First-principles data

* α-cristobalite SiO₂(101) surface with 4.9 single silanol groups per nm², C atom (in C6H19AlHfN3O2; bonded to 3 H and N; one of 6 alike) of the adsorbed product of the step Al-O-H* + Hf(NMe2)4 → Al-O-Hf(NMe2)3* + HNMe2 (earlier: AlMe3 monomer binds at O-H and loses Me as CH4, then H2O replaces the grafted group's Me with OH, releasing CH4 (twice)), areal coverage of 0.61 per square nanometer: r2SCAN ΔSCF on r2SCAN+rVV10 geometries (remark: not checked against measurements; the product may have lower forms) C 1s XPS chemical shift vs. C bonded to 3 H and one N in gaseous tetrakis(dimethylamido)hafnium -0.11 eV, C 1s core-level shift in the initial-state approximation, referenced to C bonded to 3 H and N in gas-phase Hf[N(CH3)2]4 0.45 eV, C 1s final-state shift referenced to C bonded to 3 H and N in gaseous TDMAHf -0.56 eV
* Ir(111)-(2×2) with 0.25 ML of O in fcc sites, C atom (bonded to 3 H and N; C-N 1.40 Å; one of 2 alike) of intact adsorbed SiMe2(NMe2)2, areal coverage of 0.98 per square nanometer: RPBE ΔSCF on r2SCAN+rVV10 geometries (remark: not checked against measurements) ΔBE(C 1s) vs. C bonded to 3 H and N in Me2Si(NMe2)2(g) after adding Φ of the adsorbate-free surface -0.70 eV
* hydroxyl-covered (0001) face of alpha-Al₂O₃ bearing 15.3 bridged OH groups per square nanometre, C atom (in C2H6In; bonded to 3 H and In; one of 2 alike) of the adsorbed product of the step O-H* + InMe3 → O-InMe2* + CH4, areal coverage of 0.73 per square nanometer: r2SCAN ΔSCF on r2SCAN+rVV10 geometries (remark: not checked against measurements; the product may have lower forms) ΔBE(C 1s) vs. C bonded to 3 H and In in InMe3(g) -1.18 eV, initial-state part of the C 1s shift (relative to C bonded to 3 H and In in gaseous InMe3) -0.32 eV, final-state (screening) part of the C 1s shift (relative to C bonded to 3 H and In in gaseous InMe3) -0.86 eV
* adsorbate-free Ru (0001) facet, C atom (in CH3; bonded to 3 H, and to 3 Ru of the surface) of reacted AlMe2(OiPr) (split into C4H10AlO (on Ru) and CH3 (on Ru)), areal coverage of 0.99 per square nanometer: r2SCAN ΔSCF on r2SCAN+rVV10 geometries (remark: not checked against measurements; other products may be lower) C 1s binding energy shift relative to C bonded to 3 H and Al in gas-phase dimethylaluminum isopropoxide, after adding the work function of the adsorbate-free surface -0.34 eV, initial-state part of the C 1s shift (relative to C bonded to 3 H and Al in gaseous AlMe2(OiPr), after adding the adsorbate-free surface's work function) 2.91 eV, final-state (screening) part of the C 1s shift (relative to C bonded to 3 H and Al in gaseous AlMe2(OiPr), after adding the adsorbate-free surface's work function) -3.25 eV
* (110) surface of molybdenum with a 2×1 superstructure of oxygen in threefold hollows at half-monolayer coverage, C atom (bonded to 3 H and C) of intact adsorbed BuOH, areal coverage of 0.89 per square nanometer: RPBE ΔSCF on r2SCAN+rVV10 geometries (remark: not checked against measurements; the hole is probably overscreened in this small cell) core-level C 1s binding-energy shift (relative to C bonded to 3 H and C in gaseous BuOH, after adding the adsorbate-free surface's work function) -0.28 eV
* hydroxylated hexagonal La2O3(0001), with 10.0 OH per nm², C atom (in C2H5S; bonded to 3 H and C) of the adsorbed product of the step OH* + EtSH → SEt* + H2O, coverage 0.83 per nm²: r2SCAN ΔSCF on r2SCAN+rVV10 geometries (remark: not checked against measurements; one of several forms of this termination; the surface is metastable, as it has a lower form; the product may have lower forms; a little less sure, as it converged slowly) C 1s core-level shift vs. C bonded to 3 H and C in gaseous EtSH -1.65 eV, final-state (screening) part of the C 1s shift (relative to C bonded to 3 H and C in gaseous EtSH) -1.16 eV
* bare Cu(111), C atom (bonded to 3 H and C) of intact adsorbed BuOH, coverage 1.14 per nm²: r2SCAN ΔSCF on r2SCAN+rVV10 geometries (remark: not checked against measurements; the hole is probably overscreened in this small cell) core-level C 1s binding-energy shift (relative to C bonded to 3 H and C in gaseous BuOH, after adding the adsorbate-free surface's work function) -0.93 eV, final-state (screening) part of the C 1s shift (relative to C bonded to 3 H and C in gaseous BuOH, after adding the adsorbate-free surface's work function) -1.90 eV
* SiO2 on the polar faces of 4H-SiC, C atom (bonded to 1 H at 1.12 Å and 3 Si at 1.91 to 1.96 Å; bonded to the added H; 0.5 Å into the 4H-SiC from the interface at the C face (000-1) of 4H-SiC) at interstitial H (charge +1; at the interface at the C face (000-1) of 4H-SiC) in a stack: r2SCAN ΔSCF on HSE06 geometries (remark: atoms' shifts narrowly missed their lab check; one small model of the interface) C 1s CLS vs. the mean BE inside defect-free 4H-SiC 2.07 eV
* NH₂/NH-terminated β-Si₃N₄(0001) with 6.0 NH₂ nm⁻² and 6.0 NH nm⁻², C atom (in CH3O3S, which has no bond to the surface; bonded to 3 H and S) of reacted MeSO3H (split into CH3O3S (with no bond to the surface) and H (on N)), areal coverage of 0.67 per square nanometer: r2SCAN ΔSCF on r2SCAN+rVV10 geometries (remark: not checked against measurements; other products may be lower) C 1s binding energy shift with respect to C bound to 3 H and one S in gaseous methanesulfonic acid -2.58 eV, initial-state part of the C 1s shift (relative to C bonded to 3 H and S in gaseous MeSO3H) -1.62 eV, final-state (screening) part of the C 1s shift (relative to C bonded to 3 H and S in gaseous MeSO3H) -0.96 eV
* bare (1̄11) surface of monoclinic ZrO₂, C atom (in CHO2; bonded to H and 2 O) of reacted HCOOH (split into CHO2 (on Zr) and H (on O)), areal coverage of 0.75 per square nanometer: r2SCAN ΔSCF on r2SCAN+rVV10 geometries (remark: not checked against measurements; other products may be lower; less sure, as electrons probably drifted into a level that the hole pulls down) C 1s core-level shift relative to C bonded to H and 2 O in gas-phase HCOOH -1.78 eV, final-state (screening) part of the C 1s shift (relative to C bonded to H and 2 O in gaseous HCOOH) -2.22 eV
* amorphous InGaZnO₄ with 6.9 OH groups/nm², C atom (bonded to O and 2 C, and to O of the surface) of intact adsorbed hexafluoroacetylacetone (enol), areal coverage of 0.86 per square nanometer: HSE06 ΔSCF on r2SCAN+rVV10 geometries (remark: not checked against measurements; one small patch, and a learned potential made the glass; the surface is metastable, as it has a lower form; at best metastable, as a reacted form is lower; a bond of the surface opens) C 1s core-level shift (CLS) with respect to the C atom of the free Hhfac molecule that is bonded to O and 2 C and lies 1.23, 1.43 and 1.54 Å from its heavy neighbours -0.99 eV
* bare AlN(10-10), C atom (in C3H7O; bonded to 3 H and C; C-C 1.52 Å) of reacted iPrOH (split into C3H7O (on Al) and H (on N)), coverage 1.08 per nm²: PBEsol ΔSCF on r2SCAN+rVV10 geometries (remark: not checked against measurements; other products may be lower) core-level C 1s binding-energy shift (relative to C bonded to 3 H and C in gaseous iPrOH) -1.24 eV